r²SCAN+rVV10 run on a 6-atom Ni cluster on bare β-Mo2N(001), lowest form found, unreacted with the surface (remark: this method missed its lab check; rests on an intact structure that is metastable against reacting with the surface; the slab's magnetism may be an artefact) finished: energy to split into adsorbed clusters of 3 and 3 atoms = 0.12 eV
rev-vdW-DF2 run on supported Ru6 cluster on SiO2(101) in the α-cristobalite phase (NH2 density 4.9 nm⁻²), lowest total energy among the structures sampled, no cluster-surface reaction (remark: the same calculation in r2SCAN+rVV10 missed its lab check; may include a change of the surface itself; rests on an intact structure that is metastable against reacting with the surface; the surface is metastable, as it has a lower form) finished: energy to split into adsorbed clusters of 3 and 3 atoms = 6.14 eV